DFT results

A Sr-on-In substitution (SrIn) in zinc-blende InAs (with the pure elements as reservoirs) was studied in HSE (remark: not checked against measurements), where its formation energy ΔE_f with the Fermi level at the center of the bandgap equals 0.65 eV, its energetically most favorable charge state, Fermi level halfway between VBM and CBM equals 0.00 e, its formation energy (charge 0, Fermi level at VBM) equals 0.65 eV and its formation energy (charge -1, Fermi level at VBM) equals 0.89 eV.

Mo in an interstitial position (Mo_i) in zinc-blende InP (with the pure elements as reservoirs) was studied in r2SCAN+rVV10 with HSE06 band edges (remark: a lower state may be missing; not checked against measurements), where its formation energy ΔE_f with the Fermi level at the center of the bandgap equals 3.29 eV and its energetically most favorable charge state, Fermi level halfway between VBM and CBM equals 1 e.

Within rev-vdW-DF2 with HSE06 band edges, a Sn-on-Li substitution (SnLi) in ferroelectric LiNbO3 (with the pure elements as reservoirs) (remark: not checked against measurements) is found to have a formation energy ΔE_f with the Fermi level at the center of the bandgap of 0.46 eV and an energetically most favorable charge state, Fermi level halfway between VBM and CBM of 3 e.

Al on Cu's site in Cu2O (space group Pn-3m) (with the pure elements as reservoirs) was studied in HSE (remark: not checked against measurements), where its formation energy ΔE_f with the Fermi level at the center of the bandgap equals -0.48 eV, its energetically most favorable charge state, Fermi level halfway between VBM and CBM equals 1 e, its formation energy (charge +2, Fermi level at VBM) equals -1.73 eV, its formation energy (charge +1, Fermi level at VBM) equals -1.50 eV and its formation energy (charge 0, Fermi level at VBM) equals -0.33 eV.

Within r2SCAN with HSE06 band edges, vanadium (V, which isn't a vacancy) on In's site in ZnInGaO4 (space group R3m) (with the pure elements as reservoirs) (remark: not checked against measurements) is found to have a formation energy ΔE_f with the Fermi level at the center of the bandgap of -2.31 eV and an energetically most favorable charge state, Fermi level halfway between VBM and CBM of 1 e.

Within r2SCAN with HSE06 band edges, C on Zn's site in zinc-blende ZnSe (space group F-43m) (with the pure elements as reservoirs) (remark: not checked against measurements) is found to have a formation energy ΔE_f with the Fermi level at the center of the bandgap of 6.74 eV and an energetically most favorable charge state, Fermi level halfway between VBM and CBM of 0.00 e.

A Bi-on-Ti substitution (BiTi) in rutile TiO2 (with the pure elements as reservoirs) was studied in r2SCAN with HSE06 band edges (remark: not checked against measurements), where its formation energy ΔE_f with the Fermi level at the center of the bandgap equals 7.67 eV and its energetically most favorable charge state, Fermi level halfway between VBM and CBM equals 1 e.

Within HSE, an Al-on-Sn substitution (AlSn) in cassiterite (SnO2) (with the pure elements as reservoirs) (remark: not checked against measurements) is found to have a formation energy ΔE_f with the Fermi level at the center of the bandgap of -1.32 eV, an energetically most favorable charge state, Fermi level halfway between VBM and CBM of -1 e, a formation energy (charge +2, Fermi level at VBM) of -1.50 eV, a formation energy (charge +1, Fermi level at VBM) of -1.23 eV, a formation energy (charge 0, Fermi level at VBM) of -0.65 eV and a formation energy (charge -1, Fermi level at VBM) of 0.11 eV.

Within HSE, an Al-on-Ga substitution (AlGa) in alpha-Ga2O3 (space group R-3c) (with the pure elements as reservoirs) (remark: not checked against measurements) is found to have a formation energy ΔE_f with the Fermi level at the center of the bandgap of -2.94 eV, an energetically most favorable charge state, Fermi level halfway between VBM and CBM of 0.00 e, a formation energy (charge +2, Fermi level at VBM) of -3.89 eV and a formation energy (charge 0, Fermi level at VBM) of -2.94 eV.

A Si-on-F substitution (SiF) in alpha-AlF3 (space group R-3c) (with the pure elements as reservoirs) was studied in HSE (remark: not checked against measurements), where its formation energy ΔE_f with the Fermi level at the center of the bandgap equals 9.42 eV, its energetically most favorable charge state, Fermi level halfway between VBM and CBM equals 1 e, its formation energy (charge +3, Fermi level at VBM) equals -5.64 eV, its formation energy (charge +2, Fermi level at VBM) equals -0.86 eV, its formation energy (charge +1, Fermi level at VBM) equals 4.15 eV and its formation energy (charge 0, Fermi level at VBM) equals 11.33 eV.

Within rev-vdW-DF2 with HSE06 band edges, a H-on-O substitution (HO) in bromellite (BeO) (with the pure elements as reservoirs) (remark: not checked against measurements) is found to have a formation energy ΔE_f with the Fermi level at the center of the bandgap of 6.70 eV and an energetically most favorable charge state, Fermi level halfway between VBM and CBM of 1 e.

A Ge-on-As substitution (GeAs) in ordered In0.75Al0.25As (space group P-43m) (an ordered alloy, with the pure elements as reservoirs) was studied in r2SCAN+rVV10 with HSE06 band edges (remark: not checked against measurements), where its formation energy ΔE_f with the Fermi level at the center of the bandgap equals 1.51 eV and its energetically most favorable charge state, Fermi level halfway between VBM and CBM equals -1 e.

Cl on O's site in ZrO2 (space group Pca21) (on the 4a site with 3 Zr + 1 O neighbours at a mean 2.23 Å, with the pure elements as reservoirs) was studied in rev-vdW-DF2 with HSE06 band edges (remark: not converged with the cell's size; not checked against measurements), where its formation energy ΔE_f with the Fermi level at the center of the bandgap equals 3.45 eV and its energetically most favorable charge state, Fermi level halfway between VBM and CBM equals 1 e.

A Ga-on-Ti substitution (GaTi) in rhombohedral BaTiO3 (with the pure elements as reservoirs) was studied in HSE (remark: a hybrid suits this metal reservoir poorly; not checked against measurements), where its formation energy ΔE_f with the Fermi level at the center of the bandgap equals 5.12 eV, its energetically most favorable charge state, Fermi level halfway between VBM and CBM equals -1 e, its formation energy (charge +1, Fermi level at VBM) equals 5.88 eV and its formation energy (charge -1, Fermi level at VBM) equals 7.26 eV.

A Cr-on-Mg substitution (CrMg) in MgO (space group Fm-3m) (with the pure elements as reservoirs) was studied in HSE (remark: a hybrid suits this metal reservoir poorly; not checked against measurements), where its formation energy ΔE_f with the Fermi level at the center of the bandgap equals 1.17 eV, its energetically most favorable charge state, Fermi level halfway between VBM and CBM equals 1 e, its formation energy (charge +2, Fermi level at VBM) equals -2.65 eV, its formation energy (charge +1, Fermi level at VBM) equals -2.10 eV and its formation energy (charge 0, Fermi level at VBM) equals 2.36 eV.

Fe in an interstitial position (Fe_i) in ordered Ge0.25Si0.75 (space group P-4m2) (an ordered alloy, with the pure elements as reservoirs) was studied in HSE (remark: a lower state may be missing; a hybrid suits this metal reservoir poorly; not checked against measurements), where its formation energy ΔE_f with the Fermi level at the center of the bandgap equals 1.49 eV, its energetically most favorable charge state, Fermi level halfway between VBM and CBM equals 1 e, its formation energy (charge +1, Fermi level at VBM) equals 1.03 eV and its formation energy (charge 0, Fermi level at VBM) equals 1.71 eV.

B on C's site in Si2CN4 (space group Aea2) (with the pure elements as reservoirs) was studied in rev-vdW-DF2 with HSE06 band edges (remark: not checked against measurements), where its formation energy ΔE_f with the Fermi level at the center of the bandgap equals -0.70 eV and its energetically most favorable charge state, Fermi level halfway between VBM and CBM equals -1 e.

Within HSE, a Ge-on-Si substitution (GeSi) in zircon-type ZrSiO4 (with the pure elements as reservoirs) (remark: not checked against measurements) is found to have a formation energy ΔE_f with the Fermi level at the center of the bandgap of 3.86 eV, an energetically most favorable charge state, Fermi level halfway between VBM and CBM of 0.00 e and a formation energy (charge 0, Fermi level at VBM) of 3.86 eV.

A Ga-on-Sc substitution (GaSc) in cubic Sc2O3 (space group Ia-3) (on the 8a site with 6 O neighbours at a mean 2.12 Å, with the pure elements as reservoirs) was studied in rev-vdW-DF2 with HSE06 band edges (remark: a lower state may be missing; not checked against measurements), where its formation energy ΔE_f with the Fermi level at the center of the bandgap equals 4.82 eV and its energetically most favorable charge state, Fermi level halfway between VBM and CBM equals 0.00 e.

A Mg-on-Hf substitution (MgHf) in HfO2 (space group Pca21) (with the pure elements as reservoirs) was studied in rev-vdW-DF2 with HSE06 band edges (remark: not checked against measurements), where its formation energy ΔE_f with the Fermi level at the center of the bandgap equals 3.48 eV and its energetically most favorable charge state, Fermi level halfway between VBM and CBM equals -2 e.

Within r2SCAN with HSE06 band edges, a Si-on-N substitution (SiN) in wurtzite GaN (space group P63mc) (with the pure elements as reservoirs) (remark: not checked against measurements) is found to have a formation energy ΔE_f with the Fermi level at the center of the bandgap of 6.08 eV and an energetically most favorable charge state, Fermi level halfway between VBM and CBM of 0.00 e.

Within HSE, C on O's site in Pb2ZrTiO6 (space group R3m) (on the 9b site with 1 Zr + 1 Ti + 1 Pb neighbours at a mean 2.19 Å, with the pure elements as reservoirs) (remark: an unsure finite-size correction; not checked against measurements) is found to have a formation energy ΔE_f with the Fermi level at the center of the bandgap of 4.87 eV, an energetically most favorable charge state, Fermi level halfway between VBM and CBM of 6 e and a formation energy (charge +6, Fermi level at VBM) of -6.92 eV.

Within rev-vdW-DF2 with HSE06 band edges, Er incorporated on the C sublattice in 4H-carborundum (on the 2a site with 4 Si neighbours at a mean 1.89 Å, with the pure elements as reservoirs) (remark: not converged with the cell's size; the guest's 4f shell is frozen; not checked against measurements) is found to have a formation energy ΔE_f with the Fermi level at the center of the bandgap of 9.05 eV and an energetically most favorable charge state, Fermi level halfway between VBM and CBM of 2 e.

Within r2SCAN with HSE06 band edges, a Pd-on-Y substitution (PdY) in bixbyite Y2O3 (on the 8a site with 6 O neighbours at a mean 2.28 Å, with the pure elements as reservoirs) (remark: not checked against measurements) is found to have a formation energy ΔE_f with the Fermi level at the center of the bandgap of 9.36 eV and an energetically most favorable charge state, Fermi level halfway between VBM and CBM of -1 e.